Simulation summary

RPBE on r²SCAN geometries predicts that Ca diffusion by exchange with a vacancy in hexagonal NbSi2 (space group P6222) (substitutional on the Si site, paired with V_Si) (remark: not checked against measurements) has a solute–vacancy binding enthalpy at 0 K (positive when the pair is bound) of 1.36 eV.